DFT results

Within r2SCAN, a (001) film of HfTa2C3 (about 10 Å thick ({110} on the underlying cubic axes), with W for the outermost Ta) is found to have a vacuum work function of 4.71 eV.
W_Nb in C6Hf5Nb (P-3m1) (site fraction 1/4) was studied in r2SCAN, where its substitution energy equals 1.57 eV.
Bi3Sr (111) (Pm-3m) (5.8-Å-thick slab) was studied in PBEsol, where its surface energy per unit area equals 0.46 J/m².
A neutral W vacancy (next to 3 S and 3 Se) in W2S3Se (P3m1) (24-atom cell) was studied in PBE+D3(BJ) (remark: doubtful: the moment doesn't fit the electron count, so bands are partly filled on this k-mesh), where its total spin magnetic moment of the cell equals 1.127 μB and its maximum site-projected spin moment equals 0.155 μB.
A neutral Ti vacancy (next to 3 C and 3 N) in Ti4CN3 (R-3m) (32-atom cell) was studied in optB86b-vdW, where its density of states N(E) averaged over approximately E_F ± 0.4 eV equals 0.332 states/eV per atom.
Within PBE+D3(BJ), a sheet of GaS (P-6m2) (4 layers) is found to have an electron affinity (EA) of 3.98 eV.
Within SevenNet-l3i5 (machine-learned potential), AlGaLa2O6 (I4/m) (remark: without LO-TO splitting) is found to have a top zone-centre optical mode of 707 cm⁻¹.
Within PBEsol, V_Co^0 (next to 1 Hf, 4 Sb and 3 Ti) in Co2HfSb2Ti (R3m) (24-atom simulation cell) is found to have a mean radial displacement of the defect's first coordination shell (positive outward) of -0.033 Å and a maximum atomic displacement in the host lattice of 0.083 Å.